Computed values

non-crystalline WO<sub>3</sub>-TeO<sub>2</sub> (40 mol% WO<sub>3</sub>, balance TeO<sub>2</sub>) was studied in r2SCAN with HSE06's shift (remark: a learned potential made the glass), where its computed Tauc-plot optical bandgap equals 3.53 eV and its n (λ = 633 nm) equals 2.155.
Within r2SCAN with HSE06's shift, non-crystalline SiO<sub>2</sub>-Al<sub>2</sub>O<sub>3</sub>-B<sub>2</sub>O<sub>3</sub> (19.5 mol% Al<sub>2</sub>O<sub>3</sub> and 14.8 mol% B<sub>2</sub>O<sub>3</sub>, balance SiO<sub>2</sub>) (remark: a learned potential made the glass) is found to have a computed Tauc-plot optical bandgap of 6.95 eV and a n (λ = 633 nm) of 1.486.
Within r2SCAN with HSE06's shift, amorphous Nb73La20Si7 oxide (remark: a learned potential made the glass) is found to have a computed Tauc-plot optical bandgap of 4.32 eV and a n (λ = 633 nm) of 2.124.